optB88-vdW predicts that HgCu<sub>2</sub>GeS<sub>3</sub>Te (Cm, No. 8) (remark: doubtful: the gap is so narrow that the bands may be crossed or inverted) has a computed bandgap energy of 0.02 eV.

PET-OMat-S (machine-learned potential) predicts that Ge<sub>5</sub>Se<sub>5</sub>S (Cm, No. 8) has a highest zone-center phonon frequency of the computed cell of 252.9 cm⁻¹ and a mixing energy relative to Ge<sub>5</sub>Se<sub>6</sub> and Ge<sub>5</sub>S<sub>6</sub> in the C2/m structure of -2.598 meV/atom.

r²SCAN gives neutral B in an interstitial position (B<sub>i</sub>) in Bi<sub>5</sub>Au<sub>3</sub>Sb (P31m, No. 157) (27 atoms per supercell, pure elements as reference) (remark: doubtful: it includes the strain energy of another functional's geometry) a formation energy of 2.03 eV.

r²SCAN predicts that Fe5PtPd4 (P4/mmm) has a cell volume per atom of 13.7 Å³/atom.

rev-vdW-DF2 gives a neutral missing Pt atom (VPt) (next to 10 Pt and 2 Sb) in Pt<sub>7</sub>Sb (Fm-3m, No. 225) (32-atom simulation cell, Pt-rich chemical potentials) (remark: doubtful: it includes the strain energy of another functional's geometry) a formation energy of 0.26 eV.

PBEsol+DMFT predicts that a W-on-Hf substitution (WHf) in Au<sub>4</sub>MnHf (P4/mmm, No. 123) (on 1 of 4 sublattice sites) has a largest lasting magnetic moment of any d shell in the paramagnetic regime of 3.929 μ_B and an instantaneous d-shell moment (maximum over sites) of 4.012 μ_B.

r²SCAN predicts that La<sub>2</sub>Mg<sub>6</sub>Ge<sub>3</sub> (10-10) (P-62m, No. 189) (14.2 Å thick layer) has a work function of 3.71 eV.

HSE06 gives VTi<sub>2</sub>O<sub>6</sub> (100) (Pnnm, No. 58) (9.3 Å thick layer) a computed bandgap energy of 1.90 eV.

r²SCAN predicts that GaIn<sub>4</sub>As<sub>2</sub>N<sub>3</sub> (C2/m, No. 12) has a density of states within about 0.4 eV of the Fermi energy of 0.194 states/eV per atom.

Experimentally, SnS (Pnma) has a formation enthalpy of -100 kJ/mol (298 K). LDA gives SnS (P4/nmm, No. 129) (remark: doubtful: it includes the strain energy of another functional's geometry) a ΔH<sub>f</sub> of -0.52 eV atom⁻¹.

HSE06 gives a Sb-on-Te substitution (SbTe) (4-fold site) in InK<sub>6</sub>Te<sub>4</sub>Cl (P6<sub>3</sub>mc, No. 186) (on 1 of 8 sublattice sites) (remark: doubtful: it includes the strain energy of another functional's geometry) a substitutional energy of 2.40 eV.

r²SCAN gives Nb3Ru4Ga (R-3m) a density of states within about 0.4 eV of the Fermi energy of 0.858 states/eV per atom.

PBEsol gives TiTa<sub>3</sub>Mg<sub>4</sub>N<sub>8</sub> (R-3m, No. 166) a density of states within about 0.4 eV of the Fermi energy of 0.269 states/eV per atom.

mBEEF gives neutral H in an interstitial position (H<sub>i</sub>) in InAu<sub>14</sub>Pd (Amm2, No. 38) (32 atoms per supercell, pure elements as reference) (remark: doubtful: it includes the strain energy of another functional's geometry) a formation energy of 0.60 eV.

PBEsol predicts that a Zn-on-Pt substitution (ZnPt) in Cu<sub>5</sub>Ni<sub>2</sub>Pt (Pbam, No. 55) (on 1 of 4 sublattice sites) has a substitutional energy of -0.23 eV.

PBEsol gives a Mn-on-Pd substitution (MnPd) in PdPt<sub>2</sub>Co (P4/mmm, No. 123) (on 1 of 8 sublattice sites) a density of states within about 0.4 eV of the Fermi energy of 1.143 states/eV per atom, a spin polarisation of the electronic states near the Fermi level of -21.78 %, a M<sub>tot</sub> per cell of 26.53 μ_B and a largest atomic spin magnetic moment of 3.769 μ_B.

TASK predicts that a neutral Cl-on-Au antisite (ClAu) in AuCuRb<sub>2</sub>Cl<sub>6</sub> (I4/mmm, No. 139) (40-atom supercell) has a M<sub>tot</sub> per cell of 0.000 μ_B.

PBEsol predicts that a neutral missing Fe atom (VFe) in Mn<sub>2</sub>FeS<sub>4</sub> (Cm, No. 8) (28-atom supercell) (remark: doubtful) has a density of states within about 0.4 eV of the Fermi energy of 0.708 states/eV per atom, a spin polarisation of the electronic states near the Fermi level of 8.89 %, a M<sub>tot</sub> per cell of 0.302 μ_B and a largest atomic spin magnetic moment of 3.216 μ_B.

HSE06 predicts that Mo<sub>3</sub>Ta (110) (Fm-3m, No. 225) (11.2 Å thick layer) has a work function of 4.59 eV.

HSE06 predicts that a neutral Pd-on-Si antisite (PdSi) in SnPdBaSi<sub>2</sub> (I4mm, No. 107) (25-atom supercell) has a density of states within about 0.4 eV of the Fermi energy of 0.314 states/eV per atom.

HSE06 predicts that Sc<sub>2</sub>La<sub>2</sub>Sb<sub>2</sub>P (I4/mmm, No. 139) has a computed bandgap energy of 0.00 eV.

HSE06 gives neutral interstitial Li (Li<sub>i</sub>) in Sr<sub>3</sub>Li<sub>4</sub>Si<sub>2</sub>N<sub>6</sub> (C2/m, No. 12) (45 atoms per supercell, pure elements as reference) (remark: doubtful: it includes the strain energy of another functional's geometry) a formation energy of 2.31 eV.

BEEF-vdW gives NiRuSc<sub>2</sub> (P4/mmm, No. 123) (remark: doubtful) a mean magnitude of the group velocity on the Fermi surface of 3.768 10⁵ m/s.

r²SCAN predicts that Bi<sub>2</sub>Rb<sub>2</sub>O<sub>5</sub> (P1, No. 1) (remark: doubtful: a reported test of magnetic order or of stability may not show what is said of it) has a K<sub>0</sub> of 28 GPa.

r²SCAN predicts that ordered PbSi<sub>0.5</sub>Ge<sub>0.5</sub>O<sub>3</sub> (Fm-3m, No. 225) has an effective mass of electrons of 0.25 m_0.

r²SCAN gives Cd<sub>2</sub>Th (10-11) (P6/mmm, No. 191) (10.6 Å thick layer) a computed bandgap energy of 0.00 eV.

r²SCAN predicts that a Hf-on-Ca substitution (HfCa) in La<sub>5</sub>Ca (P4/mmm, No. 123) (on 1 of 4 sublattice sites) has a substitutional energy of 1.05 eV.

LDA gives a Te-on-As substitution (TeAs) (site 1 of 2) in ordered YAs<sub>0.75</sub>Sb<sub>0.25</sub> (Cmmm, No. 65) (on 1 of 12 sublattice sites) a density of states within about 0.4 eV of the Fermi energy of 0.148 states/eV per atom.

r²SCAN predicts that Al<sub>2</sub>PtSrSi (100) (I4mm, No. 107) (8.4 Å thick layer) has a work function of 3.82 eV.

PET-OMat-S (machine-learned potential) predicts that NiIr<sub>2</sub>Sc<sub>3</sub> (101) (P4/mmm, No. 123) (6.0 Å thick layer) has a surface energy σ of 1.74 J m⁻².

r²SCAN predicts that TaTi<sub>3</sub> (100) (Imm2, No. 44) (8.4 Å thick layer) has a density of states within about 0.2 eV of the Fermi energy of 1.292 states/eV per atom.

r²SCAN gives ordered Mg<sub>0.25</sub>Hg<sub>0.75</sub>Te (R3m, No. 160) a cell volume per atom of 35.1 Å³/atom.